We ran PBE0-D3(BJ) on the gas-phase reaction YCl2 → YCl + Cl and found that its Y-Cl internuclear distance to the outgoing ligand in the undissociated reactant is 2.416 Å, its total Wiberg-Mayer bond order to the dissociating ligand is 1.00, its relaxed force constant of the cleaved bond, before cleavage is 193 N/m, its Bader charge of the leaving ligand in the reactant is -0.74 e and its unrelaxed electronic dissociation energy is 497 kJ/mol.

When the gas-phase reaction YCl3 → YCl2 + Cl is calculated with PBE0-D3(BJ), the Y-Cl internuclear distance to the outgoing ligand in the undissociated reactant is 2.431 Å, the total Wiberg-Mayer bond order to the dissociating ligand is 0.94, the relaxed force constant of the cleaved bond, before cleavage is 194 N/m, the Bader charge of the leaving ligand in the reactant is -0.72 e and the unrelaxed electronic dissociation energy is 514 kJ/mol.